{"formula": "amorphous In-Ga-Zn oxide (In:Ga:Zn = 1:2:1)", "case": "In atom (neighbours O at 2.00, 2.07, 2.16, 2.18 and 2.46 Å; nearest metal Ga at 3.09 Å; 5.09 Å from the defect) at an O vacancy holding one H (charge 0; as H on metal; the missing O was bonded to 2 In and 1 Ga; nearest metals Ga at 2.0 Å, In at 2.1 Å, In at 2.2 Å, In at 3.2 Å and Zn at 3.3 Å)", "xc": "r2SCAN", "remark": "a learned potential made the glass; it may ionize in a larger cell; this form is never the stable one in HSE06", "net s spin on the atom (in its PAW sphere) [electrons]": 0.004, "net p spin on the atom (in its PAW sphere) [electrons]": 0.001, "net d spin on the atom (in its PAW sphere) [electrons]": 0.001}
{"formula": "Ni(CH2CHCH2)Cp adsorbed on Si-terminated NiSi2(111) precovered with 5.2 CH2CHCH2 per nm²", "case": "1.15 nm² cell", "xc": "rev-vdW-DF2", "remark": "the search may have missed a lower arrangement of the layer", "net Bader charge on the adsorbate [e]": 0.00, "work function change on adsorption [eV]": -0.11, "highest harmonic wavenumber of the adsorbate [cm-1]": 3156}
{"formula": "Re (rhenium)", "sg": "P63/mmc", "case": "Pt replacing Re at the I2 fault, (0001) plane,", "xc": "RPBE on r2SCAN geometries", "remark": "not checked against measurements", "segregation energy (on the site nearest the fault plane, negative if bound) [eV]": 0.266, "segregation energy (on the lowest site near the fault, negative if bound) [eV]": 0.011}
{"formula": "GaN capped with SiO2 on its polar surfaces", "case": "Ga atom (bonded to 1 F at 1.78 Å and 3 N at 1.93 to 1.95 Å; bonded to the added F; 0.8 Å into the GaN from the interface at the Ga face (0001) of GaN) at a Ga dangling bond (backed by three N) with added F (charge 0; at the interface at the Ga face (0001) of GaN) in a stack", "xc": "HSE06 ΔSCF", "remark": "atoms' shifts narrowly missed their lab check; one small model of the interface", "core-level Ga 2p binding-energy shift (relative to the mean line inside the GaN without the defect) [eV]": 0.01}
{"formula": "amorphous InGaZnO_x (In/Ga/Zn molar ratio 2/3/1)", "case": "In atom (bonded to 4 O at 2.01 to 2.10 Å), non-defective cell, melt-quench realization 4", "xc": "HSE06 on r2SCAN geometries", "remark": "such values missed their lab check, which had only other elements; a learned potential made the glass", "quadrupole coupling C_Q of ¹¹⁵In [MHz]": -337}
{"formula": "fluorinated m-HfO2(-111) at a coverage of 18.3 F atoms nm⁻²", "case": "surface Hf atom (bonded to 3 O and 4 F, and to As of the adsorbate; 2.1 Å below the adsorbate-free surface's top heavy atom) beside intact adsorbed AsH3, adsorbate coverage of 0.76 per nm²", "xc": "r2SCAN ΔSCF on r2SCAN+rVV10 geometries", "remark": "its lab check passed, but had no case like this; the surface is metastable, as it has a lower form; its calibration, in a metal, may not carry over; a bond of the surface opens; less sure for a transition metal in a compound", "core-level Hf 4f7/2 binding energy (from the vacuum level of the adsorbate-free surface, calibrated to one measured line) [eV]": 24.69}
{"formula": "gaseous PH(NH2)", "case": "name: amidohydridophosphorus", "xc": "G0W0@ωB97X-D3(BJ)//ωB97X-D3(BJ)", "remark": "not checked against measurements; a structure keeps a stray imaginary mode", "binding energy of occupied level 7 (counted from the highest, with levels of like energy grouped) [eV]": 14.7, "binding energy of occupied level 8 (counted from the highest, with levels of like energy grouped) [eV]": 17.8, "binding energy of occupied level 9 (counted from the highest, with levels of like energy grouped) [eV]": 19.5, "binding energy of occupied level 10 (counted from the highest, with levels of like energy grouped) [eV]": 20.1, "binding energy of occupied level 11 (counted from the highest, with levels of like energy grouped) [eV]": 27.7}
{"formula": "amorphous InGaZnO_x (In/Ga/Zn molar ratio 1/3/2)", "case": "Ga atom (bonded to 4 O; 3.20 Å from the defect) (the lower in shift of 2 such) at an O vacancy holding one H (charge +1; as H on metal; the missing O was bonded to 3 Ga; nearest metals Ga at 1.8 Å, Ga at 1.8 Å, Ga at 3.3 Å, Ga at 3.4 Å and Ga at 3.4 Å)", "xc": "r2SCAN", "remark": "not checked against measurements; a learned potential made the glass; without the cell's charged background, about 0.2 eV higher per unit of positive charge; with the core hole its sign may differ", "initial-state Ga 1s binding-energy shift (relative to its element's mean in the defect-free film) [eV]": -0.05, "initial-state Ga 1s binding-energy shift (relative to the same atom without the defect) [eV]": -0.03}
{"formula": "amorphous InGaZnO_x (In/Ga/Zn molar ratio 2/1/2)", "case": "O atom (bonded to 1 In, 1 Ga and 2 Zn; 3.23 Å from the defect) at interstitial H (charge -1; as a hydroxyl; nearest metals In at 2.6 Å, In at 2.6 Å, Zn at 2.8 Å, In at 2.9 Å and Zn at 3.1 Å)", "xc": "HSE06 on r2SCAN geometries", "remark": "such values missed their lab check; a learned potential made the glass; it may ionize in a larger cell; metals trap two of the electrons, and in HSE06 such forms are almost never as stable as charge +1", "quadrupole coupling C_Q of ¹⁷O [MHz]": 2.44}
{"formula": "amorphous indium-zinc oxide (2:1 In:Zn)", "case": "O atom (bonded to 2 In and 2 Zn; 3.69 Å from the defect) at an O vacancy holding one H (charge +1; as H on metal; the missing O was bonded to 3 In and 1 Zn; nearest metals In at 2.1 Å, Zn at 2.4 Å, In at 2.6 Å, In at 2.7 Å and In at 3.0 Å)", "xc": "LAK on r2SCAN geometries", "remark": "such values missed their lab check; a learned potential made the glass; includes a lasting rearrangement of the glass; the sign means little, as η is near 1", "quadrupole coupling C_Q of ¹⁷O [MHz]": 2.87}
{"formula": "gas-phase protolysis Ni(CH2CHCH2)Cp + CH3C(O)OH → Ni(CH2CHCH2)(CH3C(O)O) + CpH", "xc": "transition-state theory with Eckart tunneling on PBE0-D3(BJ)//ωB97X-D3(BJ)", "remark": "the same calculation in ωB97M-V missed its lab check on rates; part of the path wasn't followed, so the barrier may be higher", "log10 of the rate constant in cm³ molecule⁻¹ s⁻¹ (100 °C, high-pressure limit)": -22.1, "log10 of the rate constant in cm³ molecule⁻¹ s⁻¹ (200 °C, high-pressure limit)": -20.7, "log10 of the rate constant in cm³ molecule⁻¹ s⁻¹ (300 °C, high-pressure limit)": -19.7, "log10 of the rate constant in cm³ molecule⁻¹ s⁻¹ (400 °C, high-pressure limit)": -19.0}
{"formula": "Mn at the Σ13 (510)[001] STGB in bcc Mo", "case": "A = 0.76 nm² per solute", "xc": "r2SCAN", "remark": "only its sign was checked against measurements", "Rice-Wang change in the work of separation per solute atom (negative if embrittling) (solute left where the cleavage finds it) [eV]": -0.78, "change in the work of separation per area (solute left where the cleavage finds it) [J/m²]": -0.16}
{"formula": "wurtzite gallium nitride", "sg": "P63mc", "case": "zinc–vacancy defect pair (Zn_Ga–V_Ga), total magnetic moment 1 μB for q = +1 and 0 μB for q = 0", "xc": "r2SCAN", "remark": "the same atoms are lower as another defect; such values missed their lab check", "relaxation energy (charge +1, from the geometry of charge 0) [eV]": 0.38, "Huang Rhys factor (charge +1, from the geometry of charge 0)": 9.3, "effective phonon energy (charge +1, along the +1/0 configuration coordinate) [meV]": 30, "relaxation energy (charge 0, from the geometry of charge +1) [eV]": 0.50, "Huang Rhys factor (charge 0, from the geometry of charge +1)": 11, "effective phonon energy (charge 0, along the +1/0 configuration coordinate) [meV]": 36}
{"formula": "ZrC (zirconium carbide)", "sg": "Fm-3m", "case": "vacancy-mediated migration of silver, substitutional on the C site, paired with a C vacancy, chemical potentials limited by the elemental phases or spontaneous vacancy formation, competing compounds neglected", "xc": "optB86b-vdW on r2SCAN geometries", "remark": "the same calculation in r2SCAN missed its lab check; diffusion in real samples may be far faster", "activation energy of diffusion with equilibrium vacancies (Zr-rich) [eV]": 3.23, "activation energy of diffusion with equilibrium vacancies (C-rich) [eV]": 4.42}
{"formula": "gaseous TeF4", "case": "name: tellurium tetrafluoride", "xc": "G0W0@ωB97X-D3(BJ)//ωB97X-D3(BJ)", "remark": "not checked against measurements", "binding energy of occupied level 8 (counted from the highest, with levels of like energy grouped) [eV]": 23.0, "binding energy of occupied level 9 (counted from the highest, with levels of like energy grouped) [eV]": 36.5, "binding energy of occupied level 10 (counted from the highest, with levels of like energy grouped) [eV]": 37.7, "binding energy of occupied level 11 (counted from the highest, with levels of like energy grouped) [eV]": 38.5}
{"formula": "clean CoSi2(111) with the surface stacking sequence Si/Co/Si", "case": "C atom (in CH3; bonded to 3 H, and to Si of the surface) of reacted AlMeCl2 (split into AlCl2 (on Co) and CH3 (on Si)), adsorbate coverage of 0.91 per nm²", "xc": "r2SCAN ΔSCF on r2SCAN+rVV10 geometries", "remark": "not checked against measurements; other products may be lower", "core-level C 1s binding-energy shift (relative to C bonded to 3 H and Al in gaseous AlMeCl2, after adding the adsorbate-free surface's work function) [eV]": -2.11, "initial-state part of the C 1s shift (relative to C bonded to 3 H and Al in gaseous AlMeCl2, after adding the adsorbate-free surface's work function) [eV]": 0.46, "final-state (screening) part of the C 1s shift (relative to C bonded to 3 H and Al in gaseous AlMeCl2, after adding the adsorbate-free surface's work function) [eV]": -2.57}